| crystal | symmetry | system | theory | remark | result | experiment |
|---|---|---|---|---|---|---|
| FePd3Pb2Sb2 | Cmc2_1, No. 36 | - | DFT (PBE) | - | volume 21.1 Å³/atom | - |
| spinel Sn3N4 | Fd-3m, No. 227 | - | DFT (r2SCAN) | - | density 7.397 g/cm³; mean distance to the nearest neighbour 2.123 Å; lattice constant a 9.046 Å; shortest distance from Sn to another atom 2.099 Å | density 7.42 g/cm³ (γ, spinel), a = 9.037 Å (γ, spinel) |
| brizziite (NaSbO3) | - | +0.5% (0001) biaxial strain | DFT (PBEsol) | - | energy relative to the unstrained cell 0.484 meV/atom; mean in-plane stress, positive in tension 1.404 GPa | - |
| Ti2HfCN2 | P3m1, No. 156 | +1% uniaxial deformation along [0001] | DFT (PBE) | - | mean transverse strain -0.237 % | - |
| KAsO2 | Pbcm, No. 57 | -2% (100) biaxial strain | DFT (PBEsol) | - | static dielectric constant 7.1 | - |
| SnGe7Si4 | P3m1, No. 156 | +2% (0001) biaxial strain | DFT (PBEsol) | - | strain normal to the (0001) plane -0.694 % | - |
| wurtzite CdS | P6_3mc, No. 186 | -2.4% uniaxial deformation along [0001] | DFT (PBEsol) | - | mean transverse strain 0.795 % | - |
| Ti3Ta2Nb2N7 | R3m, No. 160 | under an applied pressure of 12 GPa | rSCAN | - | volume 9.8 Å³/atom | - |
| CSi5 | P3m1, No. 156 | - | PET-OMAD-S (machine-learned potential) | - | shear modulus (Hill average) 58.06 GPa; Young's modulus (Hill average) 146.8 GPa; elastic constant C11 169.5 GPa; elastic constant C12 52.55 GPa; elastic constant C13 64.97 GPa; elastic constant C33 249.2 GPa | - |
| NbWSe4 | P-3m1, No. 164 | -2.4% (0001) biaxial strain, out-of-plane dimension fixed | r2SCAN+D3(BJ) | - | mean distance to the nearest neighbour 2.545 Å; shortest distance from Nb to its first shell of neighbours 2.562 Å; longest distance from Nb to its first shell of neighbours 2.563 Å | - |
| Mg2HfTiO6 | I4mm, No. 107 | - | SevenNet-0 (machine-learned potential) | - | volume 13.6 Å³/atom | - |
| LuB6 | Pm-3m, No. 221 | - | DFT (PBE) | - | Poisson's ratio (Hill average) 0.348 | - |
| YAlN2 | P4/mmm | on the lattice of YScN2 | hybrid DFT (HSE06) | - | computed band gap 0.96 eV | - |
| TaCoAl10 | R-3, No. 148 | - | PET-OMat-S (machine-learned potential) | - | lowest optical phonon at the zone centre (negative if imaginary) 97.12 cm⁻¹ | - |
| BiSbSe3 | R3m | at 4 GPa | vdW-DF-cx | - | density of states within about 0.2 eV of the Fermi level 0.223 states/eV per atom | - |
| RuMoGeSi3 | P4mm, No. 99 | - | DFT-LDA | - | density 7.374 g/cm³; mean distance to the nearest neighbour 2.510 Å; lattice constant a 3.212 Å; lattice constant c 7.727 Å; mean distance from the Ru site to its 10 nearest neighbours 2.574 Å | - |
| Pb2ZrHfO6 | R3m, No. 160 | - | MACE-MPA-0 (machine-learned potential) | - | shear modulus (Hill average) 57.28 GPa; Young's modulus (Hill average) 149.3 GPa; energy relative to the P4/mmm structure -42.62 meV/atom | - |
| rock-salt HfN | - | +0.5% (001) biaxial strain | DFT (PBEsol) | - | density of states within about 0.2 eV of the Fermi level 0.296 states/eV per atom; mean Fermi velocity 11.07 10⁵ m/s; energy relative to the unstrained cell 1.244 meV/atom; mean in-plane stress, positive in tension 3.402 GPa | - |
| wurtzite AlN | P63mc | +2% uniaxial strain along [0001] | GLLB-SC | - | computed band gap 6.30 eV | unstrained AlN (wurtzite, P63mc): band gap 6.2 eV (298 K) |
| InTe | - | atomically thin sheet | GLLB-SC | - | electron effective mass 0.16 m_e | - |
| ordered Hf0.5Zr0.5O2 | Pc, No. 7 | - | HSE06@PBE | - | computed smallest direct gap 6.248 eV | - |
| NaLaPI | P4/mmm, No. 123 | lattice fixed to that of NaLaAsI | DFT (PBEsol) | - | computed band gap 0.37 eV | - |
| CuFeF3 | P21/c | - | PBE+U | - | formation energy -1.96 eV/atom | - |
| ordered Si0.5Ge0.5C | P-6m2, No. 187 | - | rev-vdW-DF2 | - | lattice constant a 3.168 Å; lattice constant c 6.932 Å; density 3.438 g/cm³; mean distance to the nearest neighbour 1.829 Å; shortest distance from C to its first shell of neighbours 1.829 Å; longest distance from C to its first shell of neighbours 1.829 Å | - |
| ordered Cd0.5Zn0.5S | P-4m2, No. 115 | -1% (110) biaxial strain | Stillinger-Weber (force field) | - | volume 21.9 Å³/atom | - |
| Ti4ZnGeC2 | P-6m2, No. 187 | +1% (10-10) biaxial strain | DFT (PBE) | - | lattice constant c 13.49 Å; density 5.289 g/cm³; mean distance to the nearest neighbour 2.292 Å; shortest distance from C to its first shell of neighbours 2.104 Å; longest distance from C to its first shell of neighbours 2.131 Å; strain normal to the (10-10) plane -0.477 % | - |
| LiPSe2 | P4/mmm, No. 123 | - | WC | - | mean Fermi velocity 4.137 10⁵ m/s; shear modulus (Hill average) 40.20 GPa; Young's modulus (Hill average) 101.3 GPa; energy relative to the Cc structure 124.0 meV/atom; Poisson's ratio (Hill average) 0.259; longitudinal speed of sound in a polycrystal 5.264 km/s | - |
| BaZnOSe | Pm, No. 6 | +3% (001) biaxial strain | DFT (PBE) | - | mean in-plane stress, positive in tension 1.585 GPa | - |
| Na3SbS3 | R3c | - | r2SCAN+D4 | doubtful: it includes the strain energy of another functional's geometry | formation energy -1.08 eV/atom | - |
| NbZr2TiSi8 | Amm2, No. 38 | - | WC | - | density of states within about 0.4 eV of the Fermi level 0.386 states/eV per atom | - |
| CaTaNb2O6 | Amm2, No. 38 | - | MACE-MPA-0 (machine-learned potential) | without LO-TO splitting | highest zone-center phonon 702 cm-1 | - |
| InCoF4 | P-43m, No. 215 | - | CHGNet 0.3.0 (machine-learned potential) | - | lowest optical phonon at the zone centre (negative if imaginary) -54.63 cm⁻¹ | - |